Calculated properties

- Na2HgO2 (I4/mmm), +2.4% biaxial strain in the (001) plane: GGA-PBE strain along the (001) plane normal -0.591 %
- In2SbBi (P4mm), +0.75% biaxial strain in the (001) plane: PBE+D3(BJ) strain along the (001) plane normal -1.160 %
- Ga5P2As3 (I-4m2), -2.4% biaxial strain in the (001) plane: DFT-LDA strain along the (001) plane normal 2.177 %
- Cd2ZnSe3 (I-4m2), +1% biaxial strain in the (001) plane: r²SCAN strain along the (001) plane normal -1.323 %
- PtAgCuAl (Pmmm), +2% biaxial strain in the (001) plane: GGA-PBEsol (remark: doubtful) strain along the (001) plane normal -2.309 %
- dizirconium silicide (I4/mcm), +4.5% biaxial strain in the (001) plane: GGA-PBEsol strain along the (001) plane normal -2.509 %
- ReMoO6 (P4/mmm), -2% biaxial strain in the (001) plane: GGA-PBEsol strain along the (001) plane normal 0.345 %
- BaYAgCuO5 (P4mm), -1% biaxial strain in the (001) plane: GGA-PBE strain along the (001) plane normal 1.335 %
- vanadyl molybdate (P4/n), -2.4% biaxial strain in the (001) plane: rev-vdW-DF2 strain along the (001) plane normal 1.942 %
- GaPSe4 (I-4), -3.6% biaxial strain in the (001) plane: GGA-PBE strain along the (001) plane normal 3.604 %
- VHfCN (P4/mmm), -1% biaxial strain in the (001) plane: GGA-PBE strain along the (001) plane normal 0.322 %
- cadmium indium selenide (I-42m), +1.2% biaxial strain in the (001) plane: GGA-PBEsol strain along the (001) plane normal -1.371 %